DFT results

When NbSi2 in Cmcm is calculated with r²SCAN, the a-axis lattice constant is 3.542 Å, the length of lattice vector b is 14.26 Å, the unit-cell edge length c is 3.568 Å, the mass per unit volume is 5.496 g cm⁻³ and the average distance from each atom to its closest neighbor is 2.516 Å. As measured, NbSi2 (hexagonal, P6222) has a density of 5.5 g/cm³.
When In7P2As5 in R3m is calculated with GGA-PBEsol, the elastic tensor component C44 is 24.34 GPa, the Poisson's ratio from the Hill-averaged bulk and shear moduli is 0.295, the Vickers hardness (empirical model) is 4.174 GPa, the speed of sound (longitudinal, polycrystalline) is 4.208 km s⁻¹, the polycrystalline shear wave velocity is 2.268 km s⁻¹ and the Debye temperature Θ_D from the average sound velocity is 250.1 K.
When Au4Cu in I4/mmm is calculated with r²SCAN, the density of states N(E) averaged over approximately E_F ± 0.2 eV is 0.282 states/eV per atom, the orientationally averaged unscreened plasma frequency is 8.831 eV, the free-carrier plasma energy in the ab plane is 8.986 eV, the c-axis Drude plasma frequency is 8.511 eV, the ⟨ρλ⟩ (orientational average) is 8.412 10⁻¹⁶ Ω m² and the basal-plane resistivity scaling figure of merit (ρ_0λ) is 8.077 10⁻¹⁶ Ω m².
We ran r2SCAN+rVV10 on CBrN in Pmmn (at 2 GPa) and found that its calculated smallest valence-to-conduction band gap at the same k-point is 5.199 eV.
We ran TASK on KSrSCl in R3m and found that its average electron effective mass is 0.69 mₑ.
We ran AM05 on TaNb2Pt3Al6 in Cmmm and found that its formation energy per atom is -0.6 eV per atom.
We ran r²SCAN on IrAlCu6 in P4/mmm and found that its density of states N(E) averaged over approximately E_F ± 0.2 eV is 0.253 states/eV per atom.
When SrCd3O4 in Pm-3m is calculated with DFT-LDA (remark: without LO-TO splitting), the ω_max(Γ) is 474 1/cm.
When KNa2BiBr6 in R3 is calculated with r²SCAN, the average electron effective mass is 1.41 mₑ.
We ran HSE on ZnAl4Sb4S in R3m (+2.25% shear strain between [0001] and [1-100]) (remark: without LO-TO splitting) and found that its ω_max(Γ) is 441 1/cm.
When Sr2ZnCdO2Te2 in Cm is calculated with DD-r2SCANH, the calculated smallest valence-to-conduction band gap at the same k-point is 3.074 eV.
We ran r²SCAN on Rb2MgCl4 in I4/mmm and found that its mass per unit volume is 2.767 g cm⁻³, its average distance from each atom to its closest neighbor is 2.726 Å, its a-axis lattice constant is 4.994 Å, its unit-cell edge length c is 16.22 Å and its ⟨d_NN⟩ (Mg site, 6-fold coordination) is 2.501 Å.
We ran GGA-PBEsol on ScZrRuIr in F-43m (remark: without LO-TO splitting) and found that its ω_max(Γ) is 264 1/cm.
We ran MS0 on HgPbS in P3m1 (on the lattice of HgSnS) and found that its density of states N(E) averaged over approximately E_F ± 0.2 eV is 0.053 states/eV per atom.
When Rb2AgBi in Cmcm is calculated with TASK (remark: doubtful), the orientationally averaged effective hole mass (harmonic average) is 3.159 mₑ.
When RbK2NaCl4 in P2/m is calculated with PET-MAD-S 1.6 (machine-learned potential), the polycrystalline shear modulus in the Voigt-Reuss-Hill approximation is 11.70 GPa, the E_VRH is 29.34 GPa, the Poisson's ratio from the Hill-averaged bulk and shear moduli is 0.253, the speed of sound (longitudinal, polycrystalline) is 3.957 km s⁻¹, the polycrystalline shear wave velocity is 2.274 km s⁻¹ and the Debye temperature Θ_D from the average sound velocity is 241.7 K.
When MgZnCdSe3 in P1 is calculated with SOGGA, the average electron effective mass is 0.12 mₑ.
We ran OFR2 on KNa2P in R3m and found that its cell volume per atom is 29 Å³ per atom.
When HfSn2S6 in R-3 (at 2 GPa) is calculated with PET-OMAD-S+D3(BJ) (machine-learned potential) (remark: without LO-TO splitting), the ω_max(Γ) is 341 1/cm.
When LaAgGa2Al in I-4m2 is calculated with HSE, the cell volume per atom is 21 Å³ per atom.
When In2SbSe in P4/mmm is calculated with DFT-LDA, the calculated band gap E_g is 0.0 eV.
When TiSnSe4 in C2/m (-1.2% biaxial strain in the (100) plane) is calculated with rVV10, the cell volume per atom is 25 Å³ per atom.
When Ti4TaCo5 in P4/mmm is calculated with r²SCAN (remark: doubtful: it includes the strain energy of another functional's geometry), the formation energy per atom is -0.3 eV per atom.
When WAl5 in R32 (+2.4% uniaxial strain along [1-100]) is calculated with r²SCAN, the a-axis lattice constant is 4.974 Å, the unit-cell edge length c is 13.06 Å, the mass per unit volume is 5.759 g cm⁻³, the average distance from each atom to its closest neighbor is 2.710 Å, the minimum distance from W to its nearest neighbors is 2.709 Å and the longest W bond length in the first coordination shell is 2.897 Å. As measured, unstrained WAl5 (δ, hexagonal, P63) has a density of 5.71 g/cm³ (X-ray).
We ran HSE06+D3(BJ) on Ta6Te3S in Amm2 (-3% uniaxial strain along [010], other dimensions held) and found that its density of states N(E) averaged over approximately E_F ± 0.2 eV is 0.450 states/eV per atom and its uniaxial tensile stress (negative in compression) is -9.903 GPa.
When MgLi2SbS4 in I-42m is calculated with GGA-PBEsol, the lowest zone-centre optic mode frequency (negative when imaginary) is 45.17 1/cm.
When Au2AgZn in P4mm is calculated with GGA-PBEsol, the density of states N(E) averaged over approximately E_F ± 0.2 eV is 0.265 states/eV per atom, the average v_F is 11.47 10⁵ m/s, the elastic tensor component C11 is 151.4 GPa, the elastic tensor component C12 is 133.0 GPa, the elastic tensor component C13 is 143.1 GPa and the elastic tensor component C33 is 139.3 GPa.
When AgAlTe2 in I-42d is calculated with MS2 (remark: doubtful: it includes the strain energy of another functional's geometry), the formation energy per atom is -0.4 eV per atom.
When MgCd2HgTe4 in P-42m (at 1 GPa) is calculated with HSE, the calculated smallest valence-to-conduction band gap at the same k-point is 1.502 eV.
When HfZr3Cl8 in R3m is calculated with BEEF-vdW, the bulk modulus K is 33 GPa.
When Ta2CrCo in Fm-3m is calculated with HSE, the density of states N(E) averaged over approximately E_F ± 0.2 eV is 0.427 states/eV per atom, the near-E_F spin polarization is 53.08 %, the polycrystalline shear modulus in the Voigt-Reuss-Hill approximation is 99.42 GPa, the E_VRH is 259.1 GPa, the elastic tensor component C11 is 366.9 GPa and the elastic tensor component C12 is 145.5 GPa.
When NaZr2AsTe2 in R-3m is calculated with r²SCAN, the a-axis lattice constant is 4.023 Å, the unit-cell edge length c is 32.47 Å, the mass per unit volume is 5.862 g cm⁻³ and the average distance from each atom to its closest neighbor is 2.874 Å.